Relaxed structures from a DFT study of interstitial Li at the Si core of the 90° Shockley partial in SiC (F-43m)

They can include metastable forms and reference structures, such as a clean host or a free molecule. Learned potentials proposed many of the starting structures, and made any amorphous part.

The defect in the dipole's cell (C288LiSi288, charge +1), relaxed in r2SCAN:
577
Lattice="15.0888 -15.1411 0.0158 16.9147 15.1411 -0.0209 0 0 12.3218" pbc="T T T"
C 12.054 -10.415 0.01
Si 13.837 -9.78 0.009
C 8.443 -7.88 0.017
C 13.825 -7.883 0.006
Si 15.611 -7.255 0.005
C 15.647 -5.364 0.005
C 20.928 -5.381 0.006
Si 22.7 -4.786 0.022
Si 17.436 -4.734 0.003
C 22.753 -2.901 0.024
C 27.843 -2.917 0.008
C 17.541 -2.845 0.001
Si 2.857 -2.192 0.005
Si 14.044 -2.195 0.002
C 2.611 -0.307 0.031
C 14.297 -0.313 0.003
Si 0.804 0.323 0.003
Si 6.044 0.373 0.009
C 16.279 2.212 -0.002
C 27.268 2.157 0.006
Si 18.081 2.842 -0.006
Si 29.043 2.828 -0.006
Si 12.826 2.901 -0.001
C 18.152 4.733 0.001
C 23.549 4.682 0.029
C 12.867 4.765 0.005
Si 19.947 5.35 0.005
Si 25.351 5.325 0.005
Si 14.629 5.378 0.002
C 9.339 7.242 -0.003
C 19.962 7.25 0.003
C 14.634 7.255 0.006
Si 11.103 7.853 0.019
Si 16.397 7.887 0
Si 21.748 7.874 0.005
C 11.08 9.715 0.047
C 16.36 9.774 -0.004
C 21.715 9.781 -0.008
Si 12.825 10.355 0.006
Si 18.12 10.408 -0.008
C 18.023 12.297 -0.016
Si 14.467 12.907 -0.018
Si 10.921 0.504 0.134
Si 23.544 2.753 0.065
Si 24.523 -2.324 0.17
C 25.056 -0.5 0.606
Si 8.82 0.517 1.16
C 26.59 -0.494 1.317
C 13.052 -12.935 1.547
C 14.738 -10.406 1.548
C 20.03 -10.366 1.529
Si 16.506 -9.771 1.547
C 11.132 -7.888 1.547
C 16.492 -7.884 1.545
C 21.775 -7.881 1.537
Si 12.935 -7.256 1.548
Si 23.546 -7.292 1.55
Si 18.263 -7.25 1.544
C 12.97 -5.353 1.547
C 18.294 -5.369 1.543
Si 20.069 -4.753 1.545
Si 9.431 -4.706 1.511
Si 14.78 -4.729 1.546
C 20.151 -2.869 1.54
C 14.883 -2.836 1.548
C 9.41 -2.729 1.451
Si 16.703 -2.203 1.539
Si 11.363 -2.145 1.528
C 22.172 -0.382 1.489
C 16.939 -0.317 1.526
Si 18.765 0.311 1.498
Si 30.17 0.311 1.511
C 3.257 2.233 1.532
C 13.649 2.221 1.54
C 18.962 2.199 1.528
C 8.449 2.322 1.464
Si 20.796 2.802 1.534
Si 4.98 2.908 1.516
Si 15.428 2.851 1.54
Si 10.203 2.952 1.524
C 15.495 4.737 1.542
C 20.846 4.708 1.543
C 26.244 4.666 1.54
C 10.219 4.797 1.538
Si 6.696 5.405 1.506
Si 11.99 5.383 1.544
Si 17.273 5.367 1.541
C 17.288 7.258 1.541
Si 13.746 7.873 1.547
Si 19.065 7.886 1.541
C 13.712 9.749 1.549
C 19.036 9.785 1.537
Si 15.458 10.395 1.537
Si 20.809 10.426 1.536
C 15.367 12.28 1.524
Si 17.102 12.931 1.524
C 16.885 14.822 1.518
Si 14.812 -12.295 1.55
Si 11.133 -9.809 1.552
Si 7.543 -7.245 1.56
C 23.542 -5.445 1.559
C 7.543 -5.296 1.551
Si 25.291 -4.838 1.625
Li 7.534 -3.344 1.552
C 3.802 -2.816 1.554
Si 21.926 -2.273 1.554
Si 26.964 -2.33 1.555
Si 5.539 -2.105 1.573
C 11.759 -0.296 1.589
C 5.326 -0.241 1.61
Si 13.508 0.332 1.558
Si 3.466 0.354 1.563
Si 26.269 2.723 1.552
Si 22.653 5.322 1.568
C 11.988 7.244 1.556
C 22.664 7.252 1.55
C 25.263 -2.995 1.715
C 24.384 2.107 1.657
Si 23.92 0.23 1.87
C 9.106 -0.25 2.898
C 29.277 -0.336 3.011
Si 21.342 0.267 3.019
Si 27.4 0.263 2.963
Si 7.577 2.954 3.013
C 7.579 4.804 3.041
C 15.713 -12.926 3.089
Si 17.461 -12.283 3.093
C 12.051 -10.423 3.089
C 17.394 -10.401 3.087
Si 13.835 -9.784 3.088
Si 19.149 -9.758 3.08
C 8.442 -7.883 3.098
C 13.825 -7.887 3.086
C 19.132 -7.888 3.082
Si 15.611 -7.257 3.085
Si 20.896 -7.273 3.08
Si 10.243 -7.245 3.088
C 15.648 -5.366 3.085
C 20.904 -5.416 3.085
C 10.27 -5.311 3.081
Si 22.67 -4.846 3.092
Si 12.098 -4.706 3.091
Si 17.436 -4.735 3.083
C 22.676 -3.02 3.089
C 27.846 -2.904 3.103
C 12.17 -2.806 3.098
C 17.538 -2.848 3.08
C 6.62 -2.675 3.103
Si 2.85 -2.195 3.095
Si 14.036 -2.189 3.091
Si 19.329 -2.224 3.077
Si 8.677 -2.047 3.075
C 2.62 -0.306 3.087
C 14.3 -0.307 3.111
C 19.548 -0.335 3.056
Si 0.816 0.325 3.071
Si 16.11 0.325 3.086
Si 10.883 0.362 3.095
C 11.019 2.244 3.06
C 16.286 2.212 3.078
C 21.659 2.156 3.097
C 27.243 2.163 3.065
C 5.822 2.354 3.067
Si 18.088 2.839 3.074
Si 29.032 2.817 3.061
Si 12.795 2.86 3.076
C 12.847 4.737 3.083
C 18.157 4.733 3.079
C 23.546 4.68 3.129
Si 25.352 5.321 3.087
Si 9.342 5.402 3.073
Si 14.619 5.364 3.082
Si 19.953 5.352 3.083
C 14.627 7.245 3.085
C 9.338 7.253 3.082
C 19.971 7.258 3.081
Si 11.106 7.848 3.102
Si 16.393 7.881 3.081
Si 21.76 7.887 3.089
C 11.09 9.699 3.129
C 16.356 9.769 3.077
C 21.74 9.813 3.084
Si 12.824 10.358 3.095
Si 18.116 10.405 3.076
C 18.018 12.294 3.066
Si 14.461 12.916 3.056
Si 6.606 -4.699 3.158
Si 6.013 0.508 3.218
Si 23.533 2.753 3.186
Si 24.357 -2.349 3.267
C 23.845 -0.514 3.732
Si 8.105 0.525 4.256
C 22.306 -0.502 4.405
C 26.733 -0.381 4.548
C 8.438 2.328 4.549
C 13.037 -12.939 4.623
Si 14.807 -12.301 4.628
C 14.734 -10.41 4.629
C 20.029 -10.362 4.63
Si 11.151 -9.786 4.631
Si 16.503 -9.774 4.627
C 11.143 -7.876 4.626
C 16.489 -7.887 4.626
C 21.777 -7.879 4.62
Si 12.94 -7.251 4.626
Si 18.26 -7.254 4.622
Si 23.546 -7.282 4.637
Si 7.544 -7.249 4.646
C 12.977 -5.353 4.625
C 18.288 -5.376 4.624
C 23.544 -5.428 4.645
Si 20.062 -4.766 4.623
Si 9.37 -4.667 4.628
Si 14.783 -4.73 4.625
C 20.137 -2.893 4.621
C 3.799 -2.834 4.624
C 14.89 -2.841 4.624
C 9.422 -2.733 4.638
Si 21.908 -2.329 4.612
Si 26.958 -2.273 4.632
Si 16.705 -2.204 4.621
Si 5.56 -2.143 4.639
C 16.942 -0.318 4.621
Si 3.414 0.338 4.646
Si 13.446 0.343 4.649
Si 18.745 0.314 4.603
Si 30.15 0.309 4.571
C 3.253 2.229 4.621
C 13.638 2.223 4.621
C 18.95 2.204 4.617
Si 15.426 2.848 4.617
Si 20.776 2.816 4.622
Si 26.339 2.803 4.638
Si 4.976 2.913 4.62
Si 10.196 2.907 4.599
C 15.493 4.735 4.622
C 20.839 4.718 4.628
C 26.279 4.71 4.622
C 10.215 4.769 4.609
Si 6.698 5.403 4.593
Si 11.984 5.373 4.626
Si 17.273 5.363 4.62
C 11.986 7.236 4.638
C 17.286 7.254 4.621
C 22.663 7.255 4.633
Si 13.746 7.867 4.627
Si 19.064 7.882 4.622
C 13.714 9.741 4.628
C 19.029 9.778 4.616
Si 15.458 10.396 4.617
Si 20.798 10.418 4.625
C 15.366 12.285 4.603
Si 17.103 12.932 4.604
C 16.886 14.824 4.584
C 7.551 -5.314 4.652
Si 25.3 -4.826 4.684
C 25.277 -2.975 4.74
Si 11.319 -2.149 4.66
C 5.162 -0.283 4.68
C 11.583 -0.267 4.696
C 24.557 2.141 4.742
Si 22.646 5.334 4.651
Si 24.988 0.257 4.955
C 7.825 -0.283 5.96
Si 21.515 0.258 6.049
Si 8.319 -2.133 6.102
C 19.636 -0.338 6.103
C 29.36 -0.34 6.126
Si 27.566 0.262 6.082
C 21.691 2.157 6.138
C 5.873 2.257 6.143
Si 7.586 2.94 6.102
C 7.578 4.793 6.127
Si 9.344 5.39 6.148
C 18.026 12.298 6.147
Si 14.467 12.907 6.144
C 15.708 -12.927 6.17
Si 17.456 -12.284 6.172
C 12.055 -10.416 6.172
C 17.394 -10.397 6.168
Si 13.837 -9.78 6.171
Si 19.147 -9.741 6.162
C 8.445 -7.886 6.181
C 13.825 -7.884 6.168
C 19.137 -7.869 6.163
Si 15.611 -7.255 6.167
Si 20.906 -7.253 6.161
Si 10.243 -7.245 6.166
C 15.648 -5.364 6.167
C 20.928 -5.381 6.166
C 10.274 -5.328 6.152
Si 22.7 -4.786 6.183
Si 6.595 -4.697 6.185
Si 12.097 -4.716 6.164
Si 17.436 -4.734 6.164
C 22.753 -2.901 6.185
C 27.843 -2.917 6.169
C 6.525 -2.805 6.167
C 12.205 -2.824 6.165
C 17.542 -2.845 6.162
Si 2.866 -2.194 6.175
Si 14.045 -2.196 6.165
Si 19.34 -2.221 6.153
C 2.613 -0.308 6.192
C 14.298 -0.313 6.165
Si 0.806 0.322 6.165
Si 16.098 0.324 6.153
Si 6.048 0.365 6.178
C 16.28 2.212 6.159
C 27.268 2.157 6.167
C 11.072 2.348 6.153
Si 18.081 2.842 6.156
Si 23.544 2.753 6.227
Si 29.043 2.828 6.155
Si 12.826 2.901 6.161
C 18.153 4.733 6.162
C 23.549 4.681 6.191
C 12.867 4.765 6.166
Si 25.352 5.324 6.168
Si 14.629 5.378 6.164
Si 19.949 5.352 6.167
C 9.339 7.243 6.158
C 14.634 7.255 6.167
C 19.965 7.252 6.164
Si 11.103 7.853 6.18
Si 16.397 7.887 6.162
Si 21.752 7.884 6.17
C 11.08 9.715 6.208
C 16.359 9.774 6.158
C 21.728 9.788 6.16
Si 12.825 10.355 6.167
Si 18.119 10.408 6.156
Si 24.523 -2.324 6.331
Si 10.918 0.505 6.299
C 25.056 -0.5 6.767
Si 8.816 0.512 7.323
C 26.59 -0.493 7.477
C 9.413 -2.733 7.606
C 8.448 2.322 7.625
C 13.052 -12.936 7.708
Si 14.813 -12.296 7.711
C 14.738 -10.406 7.709
C 20.03 -10.366 7.69
Si 11.132 -9.807 7.713
Si 16.506 -9.771 7.708
C 11.132 -7.887 7.708
C 16.492 -7.885 7.706
C 21.775 -7.88 7.698
Si 12.933 -7.255 7.709
Si 18.263 -7.25 7.704
Si 23.546 -7.292 7.711
Si 7.544 -7.236 7.721
C 12.969 -5.353 7.709
C 18.294 -5.369 7.704
C 23.542 -5.445 7.72
C 7.551 -5.299 7.71
Si 20.069 -4.753 7.706
Si 9.369 -4.661 7.669
Si 14.778 -4.73 7.707
C 20.151 -2.869 7.701
C 3.822 -2.813 7.716
C 14.885 -2.837 7.709
Si 21.926 -2.273 7.715
Si 26.964 -2.33 7.716
Si 16.703 -2.204 7.701
Si 5.605 -2.141 7.729
Si 11.347 -2.148 7.687
C 22.173 -0.382 7.65
C 11.759 -0.298 7.749
C 16.94 -0.318 7.687
Si 3.476 0.346 7.723
Si 13.505 0.331 7.72
Si 18.765 0.311 7.659
Si 30.171 0.311 7.672
C 3.259 2.229 7.693
C 13.649 2.22 7.702
C 18.962 2.199 7.689
Si 26.269 2.723 7.713
Si 20.796 2.803 7.695
Si 4.98 2.907 7.675
Si 15.427 2.851 7.701
Si 10.201 2.951 7.685
C 15.495 4.737 7.703
C 20.846 4.709 7.704
C 26.245 4.664 7.701
C 10.219 4.797 7.699
Si 22.653 5.325 7.729
Si 6.695 5.406 7.667
Si 11.989 5.383 7.705
Si 17.274 5.367 7.702
C 11.988 7.244 7.717
C 17.289 7.259 7.702
C 22.667 7.252 7.711
Si 13.746 7.873 7.708
Si 19.067 7.89 7.702
C 13.711 9.749 7.71
C 19.037 9.787 7.698
Si 15.458 10.395 7.698
Si 20.814 10.43 7.697
C 15.368 12.28 7.685
Si 17.104 12.931 7.685
C 16.885 14.821 7.679
Si 25.291 -4.838 7.786
C 5.335 -0.257 7.773
C 24.385 2.106 7.818
C 25.262 -2.995 7.876
Si 23.92 0.23 8.031
C 9.093 -0.272 9.05
Si 27.4 0.263 9.124
C 15.714 -12.926 9.25
C 12.051 -10.423 9.249
C 17.395 -10.402 9.247
Si 13.835 -9.784 9.248
Si 19.149 -9.759 9.241
C 13.825 -7.888 9.247
C 19.132 -7.888 9.243
Si 15.611 -7.257 9.246
Si 20.895 -7.272 9.241
Si 10.239 -7.235 9.244
C 15.649 -5.367 9.245
C 20.904 -5.416 9.246
C 10.259 -5.302 9.232
Si 12.087 -4.704 9.247
Si 17.436 -4.735 9.244
Si 6.648 -4.639 9.246
C 17.538 -2.848 9.241
Si 2.86 -2.196 9.248
Si 14.034 -2.189 9.25
Si 19.329 -2.224 9.238
Si 8.604 -2.096 9.167
C 2.621 -0.307 9.247
C 19.548 -0.335 9.217
C 29.277 -0.336 9.172
Si 0.818 0.324 9.231
Si 16.109 0.325 9.246
Si 21.342 0.267 9.18
Si 10.869 0.352 9.25
C 11.015 2.239 9.22
C 16.287 2.212 9.239
C 27.243 2.163 9.226
C 5.821 2.355 9.227
Si 18.088 2.84 9.234
Si 29.032 2.817 9.221
Si 12.792 2.857 9.236
Si 7.576 2.956 9.171
C 12.846 4.736 9.244
C 18.159 4.735 9.239
C 7.578 4.806 9.201
Si 25.353 5.322 9.247
Si 9.342 5.403 9.234
Si 14.618 5.363 9.243
Si 19.955 5.356 9.243
C 14.627 7.244 9.246
C 9.337 7.254 9.243
C 19.976 7.264 9.241
Si 16.393 7.882 9.242
Si 21.768 7.902 9.245
C 16.356 9.77 9.238
C 21.76 9.829 9.237
Si 18.117 10.406 9.234
C 18.022 12.295 9.226
Si 14.461 12.916 9.217
Si 17.462 -12.285 9.252
C 8.444 -7.887 9.256
Si 22.67 -4.846 9.253
C 22.676 -3.02 9.251
C 27.846 -2.903 9.263
C 12.172 -2.806 9.254
C 6.646 -2.669 9.253
C 14.3 -0.307 9.272
C 21.659 2.156 9.258
Si 23.533 2.754 9.347
C 23.546 4.68 9.29
Si 11.106 7.848 9.263
C 11.089 9.699 9.29
Si 12.824 10.358 9.256
Si 24.357 -2.349 9.428
Si 6.01 0.507 9.371
C 23.845 -0.514 9.893
Si 8.105 0.529 10.395
C 22.306 -0.502 10.566
C 26.733 -0.381 10.709
Si 30.15 0.309 10.731
C 8.438 2.329 10.706
C 16.886 14.824 10.744
C 13.037 -12.939 10.783
Si 14.807 -12.301 10.788
C 14.734 -10.41 10.789
C 20.029 -10.362 10.79
Si 11.151 -9.786 10.79
Si 16.504 -9.774 10.787
C 11.142 -7.876 10.782
C 16.489 -7.887 10.787
C 21.777 -7.879 10.782
Si 12.94 -7.251 10.785
Si 18.26 -7.254 10.783
Si 23.546 -7.282 10.798
Si 7.544 -7.246 10.793
C 12.977 -5.353 10.781
C 18.289 -5.376 10.785
C 23.544 -5.428 10.806
C 7.551 -5.309 10.782
Si 20.062 -4.766 10.784
Si 25.3 -4.826 10.845
Si 9.368 -4.665 10.779
Si 14.782 -4.73 10.784
C 20.137 -2.893 10.782
C 3.804 -2.832 10.786
C 14.889 -2.841 10.784
C 9.418 -2.731 10.76
Si 21.908 -2.329 10.773
Si 26.958 -2.273 10.793
Si 16.704 -2.204 10.782
Si 5.564 -2.139 10.778
Si 11.314 -2.148 10.804
C 5.161 -0.282 10.84
C 16.942 -0.318 10.782
Si 3.413 0.338 10.805
Si 13.443 0.343 10.807
Si 18.745 0.314 10.764
C 3.253 2.23 10.782
C 13.637 2.222 10.781
C 18.95 2.205 10.778
Si 15.425 2.848 10.778
Si 20.776 2.817 10.782
Si 26.339 2.804 10.799
Si 4.976 2.914 10.778
Si 10.196 2.906 10.757
C 15.492 4.735 10.782
C 20.839 4.719 10.788
C 26.279 4.711 10.783
C 10.215 4.769 10.769
Si 22.646 5.335 10.81
Si 6.698 5.404 10.753
Si 11.984 5.372 10.786
Si 17.273 5.364 10.78
C 11.986 7.236 10.799
C 17.287 7.255 10.781
C 22.663 7.257 10.791
Si 13.746 7.867 10.788
Si 19.065 7.883 10.78
C 13.714 9.741 10.789
C 19.03 9.779 10.774
Si 15.458 10.396 10.777
Si 20.801 10.42 10.767
C 15.366 12.286 10.763
Si 17.103 12.932 10.761
C 25.277 -2.975 10.901
C 11.579 -0.268 10.853
C 24.557 2.141 10.903
Si 24.988 0.257 11.116
C 7.824 -0.264 12.109
Si 8.35 -2.075 12.172
Si 21.515 0.258 12.209
Si 27.566 0.262 12.243
C 15.707 -12.926 12.331
Si 17.455 -12.282 12.332
C 17.394 -10.396 12.328
Si 19.147 -9.741 12.323
C 19.137 -7.869 12.324
Si 10.247 -7.253 12.322
Si 20.906 -7.253 12.322
C 10.284 -5.335 12.302
Si 6.567 -4.737 12.28
Si 12.107 -4.716 12.319
C 6.526 -2.802 12.319
C 12.197 -2.824 12.321
Si 19.34 -2.221 12.314
C 19.636 -0.338 12.263
C 29.36 -0.34 12.287
Si 16.098 0.324 12.313
C 21.691 2.157 12.299
C 5.873 2.26 12.303
C 11.072 2.347 12.313
Si 7.587 2.94 12.26
C 7.578 4.792 12.288
Si 9.344 5.39 12.308
